DFT-PBE gives Na6O2BrI in No. 123 ((100)-plane biaxial strain: +0.5%) a mean electron effective mass of 0.29 m_e. DFT (LDA) gives Ge3Si5 in Cm (+1.5% uniaxial strain along [100]) (remark: doubtful: the gap is so narrow that the bands may be inverted) a mean electron effective mass of 0.27 m_e. TPSS gives the strontium hafnium oxide SrHfO2 in No. 160 (remark: doubtful) a mean electron effective mass of 0.88 m_e. PBE+D3(BJ) predicts that WMoS2Se2 in No. 156 ((0001)-plane biaxial strain: +0.75%) has a mean electron effective mass of 0.58 m_e. DFT-PBE gives the barium lead tin oxide BaPbSn2O6 in No. 38 ((001)-plane biaxial strain: +1%) a mean electron effective mass of 0.22 m_e. revPBE+D3(BJ) gives Ge3Si3N8 in No. 146 ((10-10)-plane biaxial strain: -2.4%) a mean electron effective mass of 0.43 m_e. RPBE+U predicts that HfSiO4 in Cmmm has a mean electron effective mass of 0.50 m_e. DFT-PBE gives the manganese oxide MnO2 in No. 102 ((001)-plane biaxial strain: -3%) (remark: doubtful) a mean electron effective mass of 1.18 m_e. DFT-PBE predicts that TiSiO4 in No. 5 ((100)-plane biaxial strain: +1%) has a mean electron effective mass of 2.20 m_e. DFT-PBEsol predicts that the cesium lithium bismuth bromide Cs2LiBiBr6 in No. 225 (-1% [111] uniaxial strain) (remark: doubtful) has a mean electron effective mass of 0.48 m_e. DFT-PBEsol predicts that the magnesium zirconium titanium oxide Mg2ZrTiO6 in No. 123 has a mean electron effective mass of 0.27 m_e. DFT-PBE predicts that NaLiTaNbO6 in No. 146 (+3.6% [0001] uniaxial strain) (remark: doubtful) has a mean electron effective mass of 2.84 m_e.